Calculated properties

Crystal & Symmetry & System & Theory & Remark & Defect formation energy [eV] \\
\hline
monoclinic SeS & C2 & neutral S antisite on the Se site (site 1 of 2), S-rich environment, 24 atoms per supercell & TPSS & doubtful: it includes the strain energy of another functional's geometry & 0.26 \\
monoclinic tantalum niobium oxide (TaNbO5) & P21/m & neutral O vacancy (site 3 of 4), relative to the pure elements, supercell of 28 atoms & LAK & doubtful: it includes the strain energy of another functional's geometry & 6.16 \\
Mo2SSe3 & P3m1 & neutral Se vacancy (site 3 of 3), 24-atom cell, from the pure elements & vdW-DF2 & doubtful: it includes the strain energy of another functional's geometry & 1.63 \\
orthorhombic Si4C3Ge & Amm2 & neutral Si vacancy (next to 3 C), relative to the pure elements, supercell of 32 atoms & PET-OMat-S (machine-learned potential) & - & -0.39 \\
monoclinic aluminum gallium nitride (AlGaN2) & Cm & neutral Ga vacancy, 32-atom supercell at -1% equibiaxial strain parallel to (11-20), pure elements as reservoirs & PET-OMat-S (machine-learned potential) & - & 7.36 \\
Ti2BSn & P63/mmc & neutral B vacancy, 32-atom cell, from the pure elements & PET-OMat-S (machine-learned potential) & - & 2.22 \\
Mg2CdZn2O5 & Cm & neutral Cd-on-Zn antisite (site 1 of 2), 30-atom cell, from the pure elements & DFT (LDA) & doubtful: it includes the strain energy of another functional's geometry & 1.04 \\
rhombohedral cadmium zinc oxide (Cd2Zn5O7) & R3m & neutral O vacancy (site 6 of 7), relative to the pure elements, supercell of 42 atoms & MACE-MPA-0 (machine-learned potential) & - & 3.84 \\
hexagonal tantalum tungsten nitride (TaW2N3) & P-6m2 & neutral W vacancy, relative to the pure elements, supercell of 24 atoms & DFT-PBE & - & -2.10 \\
r-BN & R3m & neutral O interstitial, 50-atom cell, N-rich & r2SCAN+rVV10 & - & 1.66 \\
GeSi2C2Sn & I-4m2 & neutral C vacancy, 30-atom cell, from the pure elements & MACE-MPA-0 (machine-learned potential) & doubtful: it relaxed to a cell whose proportions differ from the given one's by over 8% & 0.07 \\
monoclinic Mg2Hg3STe4 & Cm & neutral S antisite on the Te site (site 2 of 4), relative to the pure elements, supercell of 30 atoms & revPBE & doubtful: it includes the strain energy of another functional's geometry & -0.16 \\
monoclinic GeSi2N4 & Cc & neutral N vacancy (site 1 of 4), relative to the pure elements, supercell of 28 atoms & PET-OMat-S (machine-learned potential) & - & 3.61 \\
tetragonal intermetallic LiRuSn4 & I4/mcm & neutral Li antisite on the Ru site, relative to the pure elements, supercell of 24 atoms & LAK & doubtful: it includes the strain energy of another functional's geometry & 1.32 \\
WMo3Se2Te6 & - & neutral Mo vacancy (next to 2 Mo, 1 Se and 5 Te) in a sheet, relative to the pure elements, supercell of 24 atoms & PET-OMat-S (machine-learned potential) & doubtful: it includes the strain energy of another functional's geometry & 2.36 \\
tetragonal lead sulfide (PbS2) & I4/mcm & neutral S vacancy, S-rich environment, 24 atoms per supercell & DFT (LDA) & doubtful: it includes the strain energy of another functional's geometry & 0.85 \\